Compound; Symmetry; Case; Functional; Remark; Result
EuYScZrO6; P21, #4; -; r²SCAN; the magnetic order is undecided; "highest magnetic moment on any atom 6.64 μB; magnetization 0.63 T; energetic preference for ferromagnetism over the lowest-lying alternative ordering 0.0 meV per magnetic atom"
Na2RuTaO6; R3, #146; -; r²SCAN; -; "mass per unit volume 5.63 g/cm³; E_compound − E_competing phases 46 meV atom⁻¹; cohesive energy 5.45 eV atom⁻¹"
LaMnCuGe2; I-4m2, #119; double counting: fixed, kelvin: 600; PBEsol+DMFT at 600 K with a fixed double counting; -; minimum of the magnetic-ion character at the VBM and at the CBM (DMFT, 0 if gapless or if the gap is set by a wide band) 0.0 %
Li2SnF6; R-3, #148; -; r²SCAN+rVV10; -; "mass per unit volume 3.90 g/cm³; E_compound − E_competing phases 108 meV atom⁻¹; cohesive energy 4.26 eV atom⁻¹"